Calculated properties

crystal  system  theory  remark  forward barrier height [eV]  activation energy for the reverse reaction, E_a,r [eV]  reaction energy ΔE_r (E_FS − E_IS) [eV]
V_O near the interfaces of a HfO2/SiO2 bilayer on Si(001)  0.3 Å into the Si from interface 1, the upper (001) face of Si against SiO2, total charge 0, reaction: Si-Si + HF → Si-F + H-Si  r²SCAN  one path at one site in one model; not checked against measurements  1.17  1.67  -0.50